| formula | space group | system | theory | result |
|---|---|---|---|---|
| C15 Pt₂Ca | Fd3̄m | - | DFT-r2SCAN | ω_log (r2SCAN) 11.1 meV; intrinsic London penetration depth calculated with r²SCAN 49 nm; intrinsic coherence length ξ0 from r²SCAN 549 nm; electron–phonon coupling constant times mean square phonon energy in r2SCAN 79 meV² |
| Cs2NaCrF6 | R-3m | - | r2SCAN+U | bulk elastic modulus 40 GPa |
| sodium thallium sulfide (NaTlS₃) | Cmc2₁ | (110) slab | r2SCAN+rVV10 | surface energy γ 0.27 J m⁻² |
| spinel SnInCuS₄(101) | Imma | - | r2SCAN+rVV10 | surface energy γ 0.65 J m⁻² |
| A15 IrMo₃(111) | - | - | DFT-PBEsol | surface energy γ 3.23 J m⁻² |
| HfSrSiO₅ | C2/c | - | DFT-HSE06 | theoretical minimum direct band gap 6.56 eV |
| orthorhombic CoLa₂O₄ | Cmce | - | r2SCAN+U with the gap of HSE06, with independent particles | 365 nm k value of the film 0.01; n (film, λ = 365 nm) 2.35 |
| europium cobalt silicide (EuCo₉Si₂) | I4₁/amd | - | DFT-r2SCAN | average volume per atom 12.4 Å^3/atom |